{"formula": "Rb₃PaGe₂Se₆", "sg": "C2/m", "xc": "r2SCAN+rVV10", "barycentre of the filled part of the Ge 4s band referenced to the valence band edge Ev [eV]": -6.25, "number of 4p electrons per germanium atom in filled states": 1.8, "number of 4p electrons per selenium atom in filled states": 4.6, "barycentre of the filled part of the Se 4p band referenced to the valence band edge Ev [eV]": -2.01}
{"formula": "Rb₂KAmCl₆", "sg": "R3̄m", "xc": "r2SCAN+rVV10", "barycentre of the filled part of the Am 5f band referenced to the valence band edge Ev [eV]": -0.64, "number of 3p electrons per chlorine atom in filled states": 5.6, "barycentre of the filled part of the Cl 3p band referenced to the valence band edge Ev [eV]": -2.61}
{"formula": "ScPSe3S", "sg": "P-1", "xc": "r2SCAN+rVV10", "barycentre of the filled part of the S 3p band referenced to the valence band edge Ev [eV]": -3.11}
{"formula": "Tl₂Hg₃Te₄", "sg": "C2/c", "xc": "r2SCAN+rVV10", "barycentre of the filled part of the Te 5s band referenced to the valence band edge Ev [eV]": -10.85, "number of 5p electrons per tellurium atom in filled states": 4.6, "barycentre of the filled part of the Te 5p band referenced to the valence band edge Ev [eV]": -2.06}
{"formula": "Tl3Bi2SbTe6", "sg": "C2/m", "xc": "r2SCAN+rVV10", "barycentre of the filled part of the Te 5p band referenced to the valence band edge Ev [eV]": -2.47}
{"formula": "CsCuPuS₃", "sg": "Cmcm", "xc": "r2SCAN+rVV10", "barycentre of the filled part of the Pu 5f band referenced to the valence band edge Ev [eV]": -1.43, "number of 3p electrons per sulfur atom in filled states": 4.7, "barycentre of the filled part of the S 3p band referenced to the valence band edge Ev [eV]": -2.81}
{"formula": "Cs₄PbGe₃Cl₁₂", "sg": "Im3̄m", "xc": "r2SCAN+rVV10", "barycentre of the filled part of the Ge 4s band referenced to the valence band edge Ev [eV]": -7.12, "number of 4p electrons per germanium atom in filled states": 1.6, "number of 3p electrons per chlorine atom in filled states": 5.5, "barycentre of the filled part of the Cl 3p band referenced to the valence band edge Ev [eV]": -3.82}
{"formula": "BiTeI", "sg": "P3m1", "xc": "r2SCAN+rVV10", "barycentre of the filled part of the Te 5p band referenced to the valence band edge Ev [eV]": -1.89, "number of 5p electrons per iodine atom in filled states": 5.3, "barycentre of the filled part of the I 5p band referenced to the valence band edge Ev [eV]": -2.03}
{"formula": "Li2PbRuCl8", "sg": "P-1", "xc": "r2SCAN+rVV10", "barycentre of the filled part of the Cl 3p band referenced to the valence band edge Ev [eV]": -2.65}
{"formula": "Cs₂HgSiTe₄", "sg": "I4̄2m", "xc": "r2SCAN+rVV10", "barycentre of the filled part of the Te 5s band referenced to the valence band edge Ev [eV]": -10.31, "number of 5p electrons per tellurium atom in filled states": 4.7, "barycentre of the filled part of the Te 5p band referenced to the valence band edge Ev [eV]": -1.56}
{"formula": "CsBe₂UCl₈", "sg": "R3̄", "xc": "r2SCAN+U", "barycentre of the filled part of the Cl 3p band referenced to the valence band edge Ev [eV]": -3.72}
{"formula": "K₃AcAs₂S₈", "sg": "C2/c", "xc": "r2SCAN+rVV10", "barycentre of the filled part of the As 4s band referenced to the valence band edge Ev [eV]": -12.76, "number of 4p electrons per arsenic atom in filled states": 2.7, "number of 3p electrons per sulfur atom in filled states": 4.7, "barycentre of the filled part of the S 3p band referenced to the valence band edge Ev [eV]": -1.75}
{"formula": "BaLaCuS₃", "sg": "Pnma", "xc": "r2SCAN+rVV10", "barycentre of the filled part of the Cu 3d band referenced to the valence band edge Ev [eV]": -1.61, "number of 3p electrons per sulfur atom in filled states": 5.0, "barycentre of the filled part of the S 3p band referenced to the valence band edge Ev [eV]": -2.53}
{"formula": "IrSbBr₆", "sg": "C2", "xc": "r2SCAN+rVV10", "barycentre of the filled part of the Br 4p band referenced to the valence band edge Ev [eV]": -3.23}
{"formula": "Ag2TeSe2S", "sg": "Cc", "xc": "r2SCAN+rVV10", "barycentre of the filled part of the Se 4p band referenced to the valence band edge Ev [eV]": -3.22, "number of 3p electrons per sulfur atom in filled states": 4.7, "barycentre of the filled part of the S 3p band referenced to the valence band edge Ev [eV]": -3.54}
{"formula": "LiAgSnBr₄", "sg": "Imma", "xc": "r2SCAN+rVV10", "barycentre of the filled part of the Br 4p band referenced to the valence band edge Ev [eV]": -2.50}
{"formula": "CsCoPuCl₆", "sg": "C2", "xc": "r2SCAN+U", "barycentre of the filled part of the Pu 5f band referenced to the valence band edge Ev [eV]": -0.57, "number of 3p electrons per chlorine atom in filled states": 5.5, "barycentre of the filled part of the Cl 3p band referenced to the valence band edge Ev [eV]": -2.79}
{"formula": "CuInTeS", "sg": "Cc", "xc": "r2SCAN+rVV10", "barycentre of the filled part of the Te 5s band referenced to the valence band edge Ev [eV]": -11.56, "number of 5p electrons per tellurium atom in filled states": 4.5, "barycentre of the filled part of the Te 5p band referenced to the valence band edge Ev [eV]": -3.07, "number of 3p electrons per sulfur atom in filled states": 4.7, "barycentre of the filled part of the S 3p band referenced to the valence band edge Ev [eV]": -4.22}
{"formula": "CsYTeSe", "sg": "R3m", "xc": "r2SCAN+rVV10", "barycentre of the filled part of the Te 5p band referenced to the valence band edge Ev [eV]": -1.48, "number of 4p electrons per selenium atom in filled states": 4.9, "barycentre of the filled part of the Se 4p band referenced to the valence band edge Ev [eV]": -2.04}
{"formula": "Cs₂TeI₂Br₄", "sg": "I4/mmm", "xc": "r2SCAN+rVV10", "barycentre of the filled part of the I 5p band referenced to the valence band edge Ev [eV]": -1.35, "number of 4p electrons per bromine atom in filled states": 5.5, "barycentre of the filled part of the Br 4p band referenced to the valence band edge Ev [eV]": -1.98}
{"formula": "KTl₂AsI₆", "sg": "R3", "xc": "r2SCAN+rVV10", "barycentre of the filled part of the As 4s band referenced to the valence band edge Ev [eV]": -10.01, "number of 4p electrons per arsenic atom in filled states": 2.6, "number of 5p electrons per iodine atom in filled states": 5.3, "barycentre of the filled part of the I 5p band referenced to the valence band edge Ev [eV]": -1.33}
{"formula": "K₂LiGeBr₅", "sg": "Cmc2₁", "xc": "r2SCAN+rVV10", "barycentre of the filled part of the Br 4p band referenced to the valence band edge Ev [eV]": -1.80}
{"formula": "K2Li2US4", "sg": "C2/m", "xc": "DFT (r2SCAN)", "barycentre of the filled part of the S 3p band referenced to the valence band edge Ev [eV]": -2.93}
{"formula": "RbYHgBr₆", "sg": "P3̄1c", "xc": "r2SCAN+rVV10", "barycentre of the filled part of the Br 4p band referenced to the valence band edge Ev [eV]": -1.29}
{"formula": "KCuPaS₃", "sg": "Cmcm", "xc": "DFT (r2SCAN)", "barycentre of the filled part of the Pa 5f band referenced to the valence band edge Ev [eV]": -1.26, "number of 3p electrons per sulfur atom in filled states": 4.7, "barycentre of the filled part of the S 3p band referenced to the valence band edge Ev [eV]": -3.99}
{"formula": "Cs₂LiPuCl₆", "sg": "Fm3̄m", "xc": "r2SCAN+U", "barycentre of the filled part of the Cl 3p band referenced to the valence band edge Ev [eV]": -2.68}
{"formula": "GaTeCl", "sg": "Pnnm", "xc": "r2SCAN+rVV10", "barycentre of the filled part of the Te 5p band referenced to the valence band edge Ev [eV]": -1.99, "number of 3p electrons per chlorine atom in filled states": 5.4, "barycentre of the filled part of the Cl 3p band referenced to the valence band edge Ev [eV]": -2.42}
{"formula": "BaYAgTe3", "sg": "P21/m", "xc": "r2SCAN+rVV10", "barycentre of the filled part of the Te 5s band referenced to the valence band edge Ev [eV]": -10.69, "number of 5p electrons per tellurium atom in filled states": 4.9, "barycentre of the filled part of the Te 5p band referenced to the valence band edge Ev [eV]": -2.20}
{"formula": "Cs₂TlSbBr₆", "sg": "P2₁/c", "xc": "r2SCAN+rVV10", "barycentre of the filled part of the Sb 5s band referenced to the valence band edge Ev [eV]": -8.41, "number of 5p electrons per antimony atom in filled states": 2.1, "number of 4p electrons per bromine atom in filled states": 5.5, "barycentre of the filled part of the Br 4p band referenced to the valence band edge Ev [eV]": -2.74}
{"formula": "RbLiUBr₅", "sg": "C2/c", "xc": "r2SCAN+U", "barycentre of the filled part of the Br 4p band referenced to the valence band edge Ev [eV]": -3.25}
{"formula": "LiGaSeS", "sg": "Cc", "xc": "DFT (r2SCAN)", "barycentre of the filled part of the S 3p band referenced to the valence band edge Ev [eV]": -2.11}
{"formula": "double perovskite Cs₂BiCuBr₆", "xc": "r2SCAN+rVV10", "barycentre of the filled part of the Cu 3d band referenced to the valence band edge Ev [eV]": -1.25, "number of 4p electrons per bromine atom in filled states": 5.5, "barycentre of the filled part of the Br 4p band referenced to the valence band edge Ev [eV]": -3.08}